{"compound": "Ba2Pt3AuGe4", "space_group": "P-4m2", "method": "DFT (r2SCAN)", "450 nm reflectance [%]": 48, "550 nm reflectance [%]": 57, "633 nm reflectance [%]": 62, "650 nm reflectance [%]": 61}